{"formula": "tetragonal TiRhPtAl", "sg": "No. 119", "xc": "r²SCAN", "3d-projected local density of states at the Fermi level per eV per titanium atom": 0.36, "4d-projected local density of states at the Fermi level per eV per rhodium atom": 0.22, "5d-projected local density of states at the Fermi level per eV per platinum atom": 0.14, "3p-projected local density of states at the Fermi level per eV per aluminum atom": 0.11}